DFT results

Q: What does DFT-r2SCAN give for InAs (F-43m) with Ti on 3.12% of the In sites (5.6×10²⁰ cm⁻³) (periodic array of neutral dopants, at the undoped r2SCAN+rVV10 lattice, site symmetry -42m) (remark: not checked against measurements; another form is close in energy, and other methods may prefer it)?
A: The interatomic distance from Ti averaged over its first nearest neighbors (1NN) is 2.532 Å, the magnitude of the Ti off-centring from the lattice site is 0.00 Å, the mag. moment/dopant is 0.93 Bohr magnetons, the ⟨dNN⟩ of the replaced atom in the pure host is 2.634 Å, the mean Δa/a0 (free cell) is -0.104 % and the fractional lattice constant change divided by dopant number density is -1.87 Å^3.